Computed values

amorphous indium gallium zinc oxide with an atomic ratio of In:Ga:Zn = 1:4:1, In atom (neighbours O at 2.07, 2.12, 2.14, 2.14 and 2.14 Å; nearest metal Ga at 3.29 Å; 4.64 Å from the defect) at an O vacancy (charge +1; the missing O was bonded to 3 Ga; nearest metals Ga at 1.6 Å, Ga at 1.8 Å, Ga at 2.4 Å, Ga at 3.6 Å and Ga at 3.7 Å); HSE06 on r²SCAN geometries (remark: a learned potential made the glass; this form is never the stable one in HSE06); s-projected atomic spin population (PAW sphere) 0.002 electrons; atomic p spin population (PAW sphere) 0.002 electrons; net spin of d character in the atom's projector augmented-wave sphere 0.001 electrons
cubic AgAuZn<sub>2</sub> (Fm-3m, No. 225), crystal structure from r2SCAN; r²SCAN; Sharvin conductance per unit area through the (001) plane 0.883 ×10¹⁵ S/m²; Sharvin conductance per unit area through the (110) plane 0.863 ×10¹⁵ S/m²; Sharvin conductance per unit area through the (111) plane 0.895 ×10¹⁵ S/m²
gaseous WI3, name: tungsten triiodide; ωB97M-V without VV10//ωB97X-D3(BJ) (remark: not checked against measurements); mean static electronic polarizability ⟨α⟩ 22.4 Å³
bare ruthenium(0001), RuO4 adsorbed on a full inhibitor layer of bis(dimethylamino)dimethylsilane (bound by SiMe2(NMe2)2 → SiC6H17N2* + ½ H2; 1.9 per nm²), lateral cell area: 1.57 nm²; optB88-vdW//r²SCAN+rVV10 (remark: not checked against measurements; the adsorbed precursor is ionized, so this holds only at about one per cell); energy of molecular adsorption, with negative values meaning bound -1.48 eV
bare Cu(111), ordered monolayer of the alcohol C8H18O (R-OH → RO* + ½ H2, R = octyl), 4.55 molecules per nm², 1 per cell; rev-vdW-DF2 (remark: this kind of calculation missed its lab check; such changes were mostly too negative); work-function modification Δϕ due to the coating -1.64 eV
amorphous indium zinc oxide with an atomic In:Zn ratio of 1:3, Zn atom (bonded to 4 O; 2.28 Å from the defect) at interstitial H (charge -1; as a hydroxyl; nearest metals Zn at 2.3 Å, Zn at 2.4 Å, Zn at 2.5 Å, Zn at 2.7 Å and Zn at 2.9 Å); r²SCAN (remark: not checked against measurements; a learned potential made the glass; it may ionize in a larger cell; metals trap two of the electrons, and in HSE06 such forms are almost never as stable as charge +1; includes a lasting rearrangement of the glass; without the cell's charged background, about 0.2 eV higher per unit of positive charge; with the core hole its sign may differ); Zn 1s binding energy shift in the initial-state approximation, relative to the Zn mean in the pristine film -0.23 eV; change in the atom's initial-state Zn 1s binding energy on introducing the defect 0.04 eV
t-HfO<sub>2</sub> (101) slab in vacuum (P42/nmc, 5 cation layers), Miller indices referred to a 3.6 × 3.6 × 5.2 Å cell, NH substituted for O, 2 per 45 Å² surface cell on each side; LDA on r²SCAN+rVV10 geometries (remark: not checked against measurements); bulk energy difference ΔE, parent phase minus monoclinic (P21/c) phase 114.6 meV per cation
isolated system of one neutral magnesium atom and one neutral phosphorus atom, lowest electronic state found, relative to the separated-atom limit; scalar-relativistic r²SCAN (remark: not checked against measurements); interatomic potential at 0.125 Å 9278.3 eV; interatomic potential at 0.15 Å 6839.3 eV; interatomic potential at 0.2 Å 4026.2 eV; interatomic potential at 0.25 Å 2533.3 eV; interatomic potential at 0.3 Å 1686.9 eV; interatomic potential at 0.35 Å 1184.2 eV
4H-SiC, Ge<sub>i</sub>, ground-state configuration along the migration path; HSE06 (remark: a rival form or path lies close; not checked against measurements); lowest eigenvalue of the elastic dipole tensor in charge state 0 (positive for lattice expansion) 17.9 eV; second-largest principal component of the elastic dipole tensor for charge state 0 (positive if the defect expands the lattice) 33.3 eV; largest principal value of the elastic dipole tensor in charge state 0 (positive for lattice expansion) 57.4 eV
gaseous methoxo(methyl)bis(methylcyclopentadienyl)hafnium (Hf(MeCp)2Me(OMe)), C atom (bonded to 3 H and Hf), molecule in isolation; HSE06 ΔSCF on r²SCAN+rVV10 geometries (remark: its lab check passed, but lacked some of these elements); C 1s binding energy (referenced to the vacuum level, calibrated to one measured line) 288.21 eV; C 1s CLS relative to C coordinated to 4 H in an isolated CH<sub>4</sub> molecule -2.63 eV
a single Cu adatom on W(110) with Ag in a quarter of its top layer; transition-state theory on RPBE with r²SCAN+rVV10's prefactor (remark: not checked against measurements; the added element's arrangement is assumed); per-path rate constant for hopping in the lowest-barrier direction at 25 °C 71 s⁻¹; per-path rate constant for hopping in the lowest-barrier direction at 100 °C 9100 s⁻¹; per-path rate constant for hopping in the lowest-barrier direction at 250 °C 2.3e+06 s⁻¹; per-path rate constant for hopping in the lowest-barrier direction at 400 °C 4.9e+07 s⁻¹
α-cristobalite SiO<sub>2</sub>(101) with single silanols (one OH per surface Si) at 4.9 per nm², reaction Ru(chd)(CO)3 → Ru(chd)(CO)2* + CO (neutral ligand's displacement; chd = 1,3-cyclohexadiene), 1.63 nm² slab cell; r²SCAN+rVV10; formed Ru-O bond length in the final state (FS) 2.35 Å